Simulation summary

We ran PBEsol on intergranular diffusion of F along the Σ13 (510)[001] symmetric tilt grain boundary of bcc Mo (remark: the same calculation in r2SCAN missed its lab check) and found that its energy of the substitutional F above the most stable state of F there is 0.09 eV and its energy of the interstitial F above the most stable state of F there is 0.00 eV.

When F diffusion along the Σ9 (114)[1-10] symmetric tilt grain boundary in fcc Rh is calculated with RPBE (remark: the same calculation in r2SCAN missed its lab check), the energy of the substitutional F above the most stable state of F there is 0.00 eV, the energy of the pair of substitutional F and a vacancy on Rh sites above the most stable state of F there is 0.25 eV and the energy of the interstitial F above the most stable state of F there is 0.46 eV.